Computed values

Calculations on CeGdNiCu (Amm2, orthorhombic) with r2SCAN yield a shear elastic modulus of 18 GPa and a Young's modulus of 50 GPa.
With r2SCAN, we obtain for RuPd2Be2 (I4/mmm) a shear elastic modulus of 64 GPa and a Young's modulus of 172 GPa.